Calculated properties

the ordered Mg0.8Zn0.2Se(310) surface (I-4) was studied in r2SCAN+rVV10, where its specific surface energy equals 0.72 J m⁻².

the Hg2ZnTe2S(010) surface (Cmc21) was studied in r2SCAN+rVV10, where its specific surface energy equals 0.33 J m⁻².